Calculated properties

Task: estimate the HSE result for Zn6Ta3VO16 [Cm, No. 8].
Answer: average distance between V and its 4 nearest neighbours 1.711 Å and average distance between Ta and its 4 nearest neighbours 1.854 Å